{"formula": "rutile VO2", "sg": "P4_2/mnm, no. 136", "case": "(001) face, 5.6 Å film", "xc": "PBEsol", "magnetic moment per atom [μB/atom]": 0.3}
{"formula": "TiVO4", "sg": "C222_1, no. 20", "case": "(110) face, 4.6 Å film", "xc": "PBEsol", "magnetic moment per atom [μB/atom]": 0.2}
{"formula": "VRhSb", "sg": "F-43m", "xc": "WC", "magnetic moment per atom [μB/atom]": 0.3}
{"formula": "VSnSe4", "sg": "P2/m, no. 10", "xc": "LDA", "magnetic moment per atom [μB/atom]": 0.1}